First-principles data

DFT-r2SCAN run on Ba3Te2O9 (P6_3/mmc, #194), at 300 K finished: median MFP of heat-carrying phonons = 9.9 nm, median group speed of heat-conducting phonon modes = 2.2 km s⁻¹, median lifetime of heat-carrying phonons = 4.9 ps